Simulation summary

Compound & Space group & Case & Theory & Remark & Surface energy σ [J m-2] \\
\hline
AuCu(100) surface & I4$_1$/amd, tetragonal & 11.3-Å-thick slab & r2SCAN & - & 1.33 \\
PbSnSe$_2$(001) surface & Cmmm, orthorhombic & 15.1-Å-thick slab & PBEsol & - & 0.25 \\
MoRh$_3$Zn$_2$(110) surface & P4/mmm, tetragonal & 6.0-Å-thick slab & HSE06 & doubtful: it includes the strain energy of another functional's geometry & 2.17 \\
MgSc$_2$Se(11$\bar{2}$0) surface & R$\bar{3}$m, rhombohedral & 7.2-Å-thick slab & vdW-DF2 & doubtful: it includes the strain energy of another functional's geometry & 0.75 \\
Sc$_4$AsSe$_3$(100) surface & I4/mmm, tetragonal & 5.4-Å-thick slab & r2SCAN & - & 0.51 \\
Rh(001) surface & - & 5.7-Å-thick slab & optB88-vdW & doubtful: it includes the strain energy of another functional's geometry & 2.58 \\
Ga$_2$AlNAs$_2$(010) surface & Cm, monoclinic & 7.5-Å-thick slab & MACE-MPA-0 (machine-learned potential) & - & 0.45 \\
HfAuN & R-3m & (10-11) surface, 12.1 Å film & HISS & doubtful: it includes the strain energy of another functional's geometry & 1.28 \\